DFT results

Within DD-r2SCAN, the Fᵢ-Al_Si complex in alpha-quartz O₂Si (N↑ − N↓ equivalent to 1 μB at q = +1 and 0 μB at q = 0) (remark: the same atoms are lower as another defect; the carrier changes its orbital on the way; such barriers missed their lab check, and real ones can be far lower) is found to have a nonradiative hole capture barrier in the Marcus approximation, charge state 0 before capture of 0.00 eV.
Cr on Hf's site in HfZrO4 (Pc) (net spin 2 μB at charge 0 and 3 μB at charge -1) was studied in r2SCAN (remark: the host also self-traps holes; such barriers missed their lab check, and real ones can be far lower), where its nonradiative hole capture barrier in the Marcus approximation, charge state -1 before capture equals 0.01 eV.
The point defect Asᵢ in zinc-blende AsGa (total spin moment of 0 μB in the +1 charge state and 1 μB in the 0 charge state, with a metastable structure in the 0 charge state) was studied in HISS (remark: other motions may carry the capture; one vibration describes it poorly; from an extrapolated curve; such barriers missed their lab check, and real ones can be far lower), where its nonradiative hole capture barrier in the Marcus approximation, charge state 0 before capture equals 0.06 eV.
S on C's site next to a vacancy of C in 4H-SiC (P63mc) (on the hexagonal site of C and the quasi-cubic site of C, net spin 1 μB at charge +3 and 0 μB at charge +2) was studied in HISS (remark: the pair isn't bound at some charges; such barriers missed their lab check, and real ones can be far lower), where its non-radiative electron-capture barrier by Marcus theory, starting from charge state +3 equals 1.73 eV, its classical hole capture barrier at charge +2 from the configuration coordinate diagram equals 0.02 eV and its nonradiative hole capture barrier in the Marcus approximation, charge state +2 before capture equals 0.02 eV.
The Va_N-Si_Al complex in wurtzite AlN (No. 186) (N↑ − N↓ equivalent to 0 μB at q = 0 and 1 μB at q = -1) was studied in HSE06 (remark: such barriers missed their lab check, and real ones can be far lower), where its non-radiative electron-capture barrier by Marcus theory, starting from charge state 0 equals 0.00 eV.
The point defect Va_N in h-BN (No. 194) (N↑ − N↓ equivalent to 0 μB at q = +1 and 1 μB at q = 0) was studied in r2SCAN (remark: other motions may carry the capture; such barriers missed their lab check, and real ones can be far lower), where its non-radiative electron-capture barrier by Marcus theory, starting from charge state +1 equals 0.61 eV.
The point defect Sb_Ga in GaSb-I (N↑ − N↓ equivalent to 0 μB at q = +2 and 1 μB at q = +1) was studied in DD-r2SCAN (remark: such barriers missed their lab check, and real ones can be far lower), where its non-radiative electron-capture barrier by Marcus theory, starting from charge state +2 equals 0.32 eV, its classical hole capture barrier at charge +1 from the configuration coordinate diagram equals 0.11 eV and its nonradiative hole capture barrier in the Marcus approximation, charge state +1 before capture equals 0.12 eV.
Within HSE06, the Va_O-Al_Ga complex in beta-Ga₂O₃ (No. 12) (3 Ga around the O site (mean 1.91 Å) and 6 O around the Ga site (mean 2.00 Å), M = 0 μ_B for charge +2, 1 μ_B for charge +1, charge +2 in its metastable form) (remark: one charge is never the lowest (negative U); the pair isn't bound at some charges; one vibration describes it poorly; the host also self-traps holes; from an extrapolated curve; such barriers missed their lab check, and real ones can be far lower) is found to have a nonradiative hole capture barrier in the Marcus approximation, charge state +1 before capture of 0.13 eV.
The point defect Si_Hf in HfO₂ (No. 29) (N↑ − N↓ equivalent to 1 μB at q = +1 and 0 μB at q = 0) was studied in HSE06 (remark: from an extrapolated curve; such barriers missed their lab check, and real ones can be far lower), where its non-radiative electron-capture barrier by Marcus theory, starting from charge state +1 equals 1.84 eV, its classical hole capture barrier at charge 0 from the configuration coordinate diagram equals 0.06 eV and its nonradiative hole capture barrier in the Marcus approximation, charge state 0 before capture equals 0.07 eV.
The Va_O-F_O complex in α-Al₂O₃ (N↑ − N↓ equivalent to 1 μB at q = +2 and 0 μB at q = +1) was studied in DD-r2SCAN (remark: the pair isn't bound at some charges; such barriers missed their lab check, and real ones can be far lower), where its non-radiative electron-capture barrier by Marcus theory, starting from charge state +2 equals 1.87 eV, its classical hole capture barrier at charge +1 from the configuration coordinate diagram equals 1.44 eV and its nonradiative hole capture barrier in the Marcus approximation, charge state +1 before capture equals 1.44 eV.
Ir on Zn's site in wurtzite ZnO (P63mc) (net spin 2 μB at charge +1 and 3 μB at charge 0) was studied in HSE06 (remark: a lower electronic state was found; one vibration describes it poorly; from an extrapolated curve; such barriers missed their lab check, and real ones can be far lower), where its non-radiative electron-capture barrier by Marcus theory, starting from charge state +1 equals 0.34 eV, its classical hole capture barrier at charge 0 from the configuration coordinate diagram equals 0.56 eV and its nonradiative hole capture barrier in the Marcus approximation, charge state 0 before capture equals 0.04 eV.
Within r2SCAN, the point defect Pt_Ti in tetragonal O₃SrTi (No. 140) (N↑ − N↓ equivalent to 1 μB at q = +1 and 0 μB at q = 0) (remark: depends on the cell's size; may include a distortion of the host itself; from an extrapolated curve; such barriers missed their lab check, and real ones can be far lower) is found to have a non-radiative electron-capture barrier by Marcus theory, starting from charge state +1 of 0.77 eV, a classical hole capture barrier at charge 0 from the configuration coordinate diagram of 0.08 eV and a nonradiative hole capture barrier in the Marcus approximation, charge state 0 before capture of 0.08 eV.
The point defect Ru_In in cubic In₂O₃ (6-fold O-coordinated In site, mean distance 2.18 Å, total magnetic moment 2 μB for q = +1 and 1 μB for q = 0) was studied in r2SCAN (remark: a real capture probably passes through an excited state; one charge would lose its carrier to a band; from an extrapolated curve; such barriers missed their lab check, and real ones can be far lower), where its non-radiative electron-capture barrier by Marcus theory, starting from charge state +1 equals 0.33 eV.
Within HISS, the Pt_Si-Bi_Si complex in diamond cubic Si (N↑ − N↓ equivalent to 0 μB at q = +1 and 1 μB at q = 0) (remark: the spin is unsure; such barriers missed their lab check, and real ones can be far lower) is found to have a non-radiative electron-capture barrier by Marcus theory, starting from charge state +1 of 0.28 eV and a nonradiative hole capture barrier in the Marcus approximation, charge state 0 before capture of 0.19 eV.
Within HISS, the Va_N-C_Si complex in β-N₄Si₃ (3-fold Si-coordinated N site, mean distance 1.73 Å, total magnetic moment 0 μB for q = +1 and 1 μB for q = 0) (remark: other motions may carry the capture; such barriers missed their lab check, and real ones can be far lower) is found to have a non-radiative electron-capture barrier by Marcus theory, starting from charge state +1 of 0.89 eV.
Within DD-r2SCAN, the point defect Y_Sn in rutile O₂Sn (No. 136) (N↑ − N↓ equivalent to 1 μB at q = 0 and 0 μB at q = -1) (remark: from an extrapolated curve; such barriers missed their lab check, and real ones can be far lower) is found to have a non-radiative electron-capture barrier by Marcus theory, starting from charge state 0 of 0.44 eV, a classical hole capture barrier at charge -1 from the configuration coordinate diagram of 0.00 eV and a nonradiative hole capture barrier in the Marcus approximation, charge state -1 before capture of 0.00 eV.